When wurtzite zinc telluride(11-20) [P63mc, hexagonal] (4.4 Å film) is calculated with PBEsol, the EA is 2.98 eV. In the lab, ZnTe (zincblende, F-43m) shows an electron affinity of 3.53 eV.